First-principles data

the reaction CCHC(C)O* → CCHCC* + O* on Ru(10-11) / optB88-vdW//rev-vdW-DF2 (remark: not checked against measurements) / reaction energy (each species adsorbed separately): -0.47 eV
the reaction MoO2(CH3)Cl* + H* → MoO2Cl* + CH4* on Mo(321) / RPBE//rev-vdW-DF2 (remark: this method puts whole depositions too far uphill) / reaction energy (each species adsorbed separately): -0.02 eV
methylated amorphous SiO2 with 2.8 Si-CH3/nm² and 1.4 OH/nm² (model of SiOCH), reaction O-H* + BuCHCH2 → O-(BuCHCH2·H)* (BuCHCH2 = 1-hexene), supercell area of 1.45 nm² / HSE06-D3(BJ)//r²SCAN+rVV10 (remark: not checked against measurements; one patch of a glass that a learned potential made; the slab may have a lower form) / reaction energy (from the separated reactants to the adsorbed products): -1.22 eV